Calculated properties

formula  case  method  remark  result
bare TiN(100)  reaction Ru(EtCp)(NC4H4) → C11H12NRu* + H* (by C-H scission, with the H going to the surface's N; Ru(EtCp)(NC4H4) = (ethylcyclopentadienyl)(pyrrolyl)ruthenium), 1.16 nm² cell  RPBE//r²SCAN+rVV10  r2SCAN+rVV10 missed its lab check on barriers; a lower, reacted state exists; crowded by its periodic images  activation barrier from the adsorbed state 1.40 eV
a-HfO2 (6.7 OH/nm²)  reaction Hf(NEtMe)4 → HfC12H32N4(H)* (in which the surface's O-H bond parts, with what it took from the surface in brackets; Hf(NEtMe)4 = tetrakis(ethylmethylamido)hafnium) at a full inhibitor layer of ethanol (bound by EtOH + OH* → C2H5O* + H2O; 5.9 per nm²), less one molecule per cell,, surface cell area 1.19 nm²  ωB97M-V//r²SCAN+rVV10  not checked against measurements; an unconfirmed saddle; crowded by its periodic images; one patch of a glass that a learned potential made  activation barrier from the adsorbed state 0.79 eV
dehydrated amorphous SiO2 with 1.4 free OH groups per nm² and strained, exposed Si atoms  reaction O-H* + Hf(MeCp)2Me(OMe) → O-Hf(MeCp)2(OMe)* + CH4 (Hf(MeCp)2Me(OMe) = methoxo(methyl)bis(methylcyclopentadienyl)hafnium), surface cell area 1.45 nm²  ωB97M-V//r²SCAN+rVV10  r2SCAN+rVV10 missed its lab check on barriers; one patch of a glass that a learned potential made; the slab has a lower form  activation barrier from the adsorbed state 1.97 eV; apparent activation energy relative to the separated reactants -0.43 eV
clean Ru(0001) surface  reaction SiC4H10* + SiC4H9* + H* → Si2C4H11* + C4H9* at a full inhibitor layer of butylsilane (bound by SiH3(nBu) → SiC4H10* + H2; 6.3 per nm²), surface cell area 1.57 nm²  RPBE//r²SCAN+rVV10  r2SCAN+rVV10 missed its lab check on layers' densities and losses  energy barrier to reaction 2.69 eV